With r²SCAN+rVV10, we obtain for the band of the skeletal bend at Si bonded to three Cl and O (mixed with the antisymmetric Si-Cl stretch of Cl bonded to Si; bend of OH bonded to Hf; one mode per cell) at the reacting site after the step Hf-O-H* + SiCl4 → Hf-O-SiCl3* + HCl (earlier: HfCl4 binds at O-H and loses Cl as HCl, then H2O replaces the grafted group's Cl with OH, releasing HCl (three times)) on (101) surface of α-cristobalite SiO2 with 4.9 Q³ silanols/nm² (cell area 1.6 nm²) (remark: not checked against measurements; the product may have lower forms) an out-of-plane IR intensity per cell of 140 km/mol. Calculations on the band of the bend of GeH bonded to three Si (4 modes per cell) at the reacting site before the step H* + H* → H2(g) (at neighbouring atoms of two dimers in one row (Ge-H and Ge-H)) on otherwise adsorbate-free Si(001)(2×1) (cell area 2.4 nm²) with DFT (PBEsol) (remark: not checked against measurements; rough, from few k-points) yield an in-plane infrared intensity I_x + I_y per cell of 1200 km/mol.